Pnma SrZnO2(001) on P63/mmc InGaO3(0001) was studied in r2SCAN+rVV10, where its work of interfacial separation equals 2.36 J m-2, its minimum distance across the interface d_min equals 1.87 Å and its interfacial dipole shift equals -1.62 eV.
cubic Ge (110) covered by loellingite FeAs2 (101) was studied in r2SCAN+rVV10, where its work of interfacial separation equals 2.00 J m-2, its minimum distance across the interface d_min equals 2.41 Å and its interfacial dipole shift equals 0.0672 eV.
cubic ZnS (110) covered by orthorhombic GeSe (001) was studied in r2SCAN+rVV10, where its work of interfacial separation equals 0.397 J m-2, its minimum distance across the interface d_min equals 2.67 Å and its interfacial dipole shift equals -0.696 eV.
cubic HfN (100) covered by fcc Co (100) was studied in r2SCAN+rVV10, where its work of interfacial separation equals 3.01 J m-2, its minimum distance across the interface d_min equals 2.13 Å and its CPD equals 2.18 eV.
Within r2SCAN+rVV10, tetragonal SnO2 (100) covered by orthorhombic Na2PtO2 (001), fit 2 is found to have a work of interfacial separation of 1.76 J m-2, a minimum distance across the interface d_min of 2.22 Å and an interfacial dipole shift of -4.45 eV.
cubic ScNiSb (110) covered by SiC (110) (F-43m) was studied in r2SCAN+rVV10, where its work of interfacial separation equals 2.70 J m-2, its minimum distance across the interface d_min equals 2.04 Å and its interfacial dipole shift equals 1.18 eV.
pyrochlore-type La2Zr2O7 (110) covered by cubic Cu3VS4 (110) was studied in r2SCAN+rVV10, where its work of interfacial separation equals 0.830 J m-2, its minimum distance across the interface d_min equals 1.87 Å and its interfacial dipole shift equals 0.790 eV.
cubic AlP (110) covered by tetragonal Pt2Si (101) was studied in r2SCAN+rVV10 (remark: this method failed a lab check: work of separation), where its work of interfacial separation equals 1.72 J m-2.
Within r2SCAN+rVV10, Fm-3m Ir(100) on Pm-3m FeRh(100) is found to have a work of interfacial separation of 5.10 J m-2, a minimum distance across the interface d_min of 2.42 Å and a CPD of 2.13 eV.
Within r2SCAN+rVV10, I4/mmm In(101) on Pm-3n W(110), fit 4 is found to have a work of interfacial separation of 3.17 J m-2, a minimum distance across the interface d_min of 2.78 Å and a CPD of -0.828 eV.
Within r2SCAN+rVV10, P6/mmm ScB2(0001) on P63/mmc Ru(0001) is found to have a work of interfacial separation of 5.69 J m-2, a minimum distance across the interface d_min of 2.24 Å and a CPD of 0.599 eV.
Within r2SCAN+rVV10, cubic Mg2Si (111) covered by face-centered cubic Al (110) (remark: this method failed a lab check: work of separation) is found to have a work of interfacial separation of 1.13 J m-2.